Simulation summary

Calculations on Br-exchanged Si(100)-(2×1):H (one H per dimer atom) with 3.4 H per nm² converted to Br (1.18 nm² cell) with HSE06//r2SCAN+rVV10 (remark: r2SCAN+rVV10 missed its lab check on level shifts) yield a shift of the vacuum level from the unmodified surface (against the potential deep in the slab) of 0.70 eV.
With rev-vdW-DF2//r2SCAN+rVV10, we obtain for amorphous HfO2 with 10.0 HF nm⁻² adsorbed on the clean surface (1.20 nm² cell) (remark: a rebuilt layer, which a real surface needn't reach; one patch of a glass that a learned potential made) a shift of the vacuum level from the unmodified surface (against the potential deep in the slab) of 0.04 eV.
With HSE06//r2SCAN+rVV10, we obtain for an initially clean α-Al2O3(0001) slab in which 7.3 oxygen atoms per nm² have each been exchanged for 2 F (1.37 nm² cell) (remark: a rebuilt layer, which a real surface needn't reach) a shift of the vacuum level from the unmodified surface (against the potential deep in the slab) of 2.83 eV.
Calculations on TiO2 (anatase) (101) surface, clean before treatment, with O loss of 5.2 atoms/nm² compensated by 2 Cl per lost O (1.16 nm² cell) with HSE06//r2SCAN+rVV10 yield a shift of the vacuum level from the unmodified surface (against the potential deep in the slab) of 1.58 eV.